First-principles data

| crystal | symmetry | case | functional | on-site force constant of Pb (in any direction) [eV/Å²] |
|---|---|---|---|---|
| zinc-blende GeSi | F-43m | Pb on Si's site, ordered model, neutral | r2SCAN | 11.3 |